{"formula": "Al(CH3)2Cl* → Al(CH3)2* + Cl* on Al-precovered Al/Sc-terminated Al3Sc(111) (16.4 Al/nm²)", "case": "cell cross-section 1.16 nm^2", "xc": "optB88-vdW//rev-vdW-DF2", "remark": "the same calculation in rev-vdW-DF2 missed its lab check on clean surfaces' barriers; the surface itself rearranges; an adsorbed state may be short-lived", "E_a from the adsorbed reactant [eV]": 0.37}
{"formula": "the reaction CHCHCCHC* → CHCHCCC* + H* on Co/Si-terminated CoSi2(110)", "xc": "rev-vdW-DF2", "remark": "this method missed its lab check", "E_a from the adsorbed reactant [eV]": 1.10}